DFT results

According to DFT (LDA), the (101̄0) face of Cs₂CaCdI₆ [No. 164] (21.4 Å slab) has an ionization energy of 5.68 eV.
At the DD-RSH-CAM level, ordered CdSn₀.₅Si₀.₅O₃ [No. 146] shows a calculated widest gap near the Fermi level of 4.659 eV and a calculated gap between filled and empty levels of 4.659 eV.
At the vdW-DF2 level, LaRu₂B₂ [No. 70] shows a density of states within about 0.2 eV of the Fermi level of 0.435 states/eV per atom.
According to r2SCAN+SOC, a Si_{Al} center (next to 8 Al, 1 Mo, 1 Ti and 2 W) in TiWMoAl₉ [No. 42] (1 of 27 replaced) has a substitution energy of 0.70 eV.
At the DFT (PBEsol) level, the (11-20) surface of NiAgF2 [R-3m] (7.3 Å film) shows a surface energy of 0.64 J/m².
At the DFT (PBEsol) level, RbAlSe2 [Ama2] shows a formation energy of -1.10 eV per atom.
According to r2SCAN+D3(BJ), an ultrathin sheet of Sb₆S₄Te₅ [No. 12] (layer count 1) has an electron affinity of 4.62 eV.
At the SevenNet-l3i5 (machine-learned potential) level, ordered Ga₀.₂Al₀.₈P₀.₄Sb₀.₆ [No. 8] (remark: without LO-TO splitting) shows a highest zone-center phonon of 366 cm⁻¹.
According to SG4, a neutral V_{Sb} center (site 2 of 3) in In₄Ga₃As₄Sb₃ [No. 8] (42-atom cell, μ_i = μ_i(pure element)) (remark: doubtful: it includes the strain energy of another functional's geometry) has a formation energy of 1.20 eV.
At the DFT (PBEsol) level, Cr₅Al₆ [No. 71] (remark: not the ground state) shows a density of 4.426 g/cm³, a mean distance to the nearest neighbour of 2.566 Å, a lattice constant a of 4.219 Å, a lattice constant b of 5.947 Å, a lattice constant c of 12.62 Å and a mean distance from Cr to its 8 nearest neighbours of 2.591 Å.
At the rVV10 level, a neutral Ga vacancy (site 1 of 4) in Ga4TeSe3 [P21/m] (32-atom cell, from the pure elements) shows a formation energy of 2.23 eV.
According to DFT (r2SCAN), an As_{Se} center (site 6 of 6) in ordered Mg₀.₃₇₅Cd₀.₆₂₅Se [No. 6] (1 of 16 replaced) has a net spin moment of the cell of 0.998 μB and a largest spin moment on one atom of 0.310 μB.
According to DFT (r2SCAN), a neutral Laᵢ center in SrLaAg₂Ge₂ [No. 164] (24-atom host supercell) has a density of states within about 0.4 eV of the Fermi level of 0.221 states/eV per atom.
At the DFT (r2SCAN) level, Li₂MnBr₂Cl₂ [No. 25] shows a volume of 21.8 Å³ per atom.
At the r2SCAN+SOC level, a S_{N} center (site 1 of 5) in Ta₃Nb₄C₂N₅ [No. 156] (20% S-doped) shows a density of states within about 0.4 eV of the Fermi level of 0.343 states/eV per atom.
According to hybrid DFT (HSE06), the (010) face of SrTaF₇ [No. 11] (10.8 Å slab) has a surface energy of 0.23 J/m².